Simulation summary

We ran r2SCAN-D4//PBE0-D3(BJ) on the gas-phase reaction Ti(SMe)4 → Ti(SMe)3 + SMe (remark: not checked against measurements) and found that its bond dissociation enthalpy, ΔH_298 is 304.1 kJ/mol.

We ran harmonic transition-state theory on rev-vdW-DF2 on the reaction RuO2* → RuO* + O* on Al-terminated RuAl(100) precovered with 20.5 O per nm² (periodic surface cell of 1.07 square nanometres) (remark: this method missed its lab check on clean surfaces' barriers; the surface itself rearranges; the layer rearranges into a higher form than its reference, and a lower one may exist; an adsorbed state may be short-lived; the layer has a lower arrangement that the search missed; may include a further rebuilding of the surface; no saddle, and the path may rise further) and found that its log10(kf/s⁻¹) at 200 °C is -11.1, its log10(kf/s⁻¹) at 300 °C is -7.0, its log10(kf/s⁻¹) at 400 °C is -4.1 and its log10 of the site-normalized backward rate constant in s⁻¹ at unit coverages, 300 °C is -38.9.

When the reaction Mo((CH3)3CN)2(N(CH3)2)2* → Mo((CH3)3CN)2(N(CH3)2)* + N(CH3)2* on Mo(110) precovered with 9.1 O per nm² (periodic surface cell of 1.75 square nanometres) is calculated with harmonic transition-state theory on RPBE//rev-vdW-DF2 (remark: the saddle has no imaginary mode on a rigid slab; may be too fast, as any rise to the separated fragments isn't counted), the decadic logarithm of the reactive sticking coefficient at 300 °C in the absence of blocking by the layer is -30.0.

We ran optB88-vdW//rev-vdW-DF2 on CHOH* → CH* + OH* on Ni(111) (remark: not checked against measurements) and found that its reaction energy relative to isolated adsorbed species, without coadsorbate interactions is -0.85 eV.